Simulation summary

Task: estimate the DD-PBE0 on HSE06 geometries result for C on O's site next to Ti on Hf's site in HfZrO4 (Pc) (polar orthorhombic phase, Hf and Zr in alternate (001) planes, charge +1, spin 1/2, on the O site with 2 Hf and 1 Zr at a mean 2.11 Å, about C1 symmetry, nucleus: O with 1 C at 1.38 Å, 1 Ti at 1.98 Å and 1 Zr at 2.27 Å, 1.38 Å from the atom with the most spin) (remark: this charge is never the stable one).
Answer: Fermi contact hyperfine coupling a_iso of ¹⁷O -15.5 MHz, ¹⁷O dipolar hyperfine coupling T (A∥ = a_iso + 2T) -26.3 MHz, electric quadrupole interaction constant eQV_zz/h of O-17 -5.75 MHz and local spin population from Voronoi analysis 0.156 electrons

Task: estimate the DD-PBE0 on HSE06 geometries result for the complex formed by a C-for-O substitution and a Lu-for-Hf substitution in m-hafnium oxide (charge 0, spin 1/2, on the O site with 3 Hf at a mean 2.08 Å, about C1 symmetry, nucleus: O with 3 Hf at 2.05 to 2.09 Å, 2.76 Å from the atom with the most spin).
Answer: Fermi contact hyperfine coupling a_iso of ¹⁷O -12.3 MHz, ¹⁷O dipolar hyperfine coupling T (A∥ = a_iso + 2T) -4.58 MHz, electric quadrupole interaction constant eQV_zz/h of O-17 -0.89 MHz and local spin population from Voronoi analysis 0.029 electrons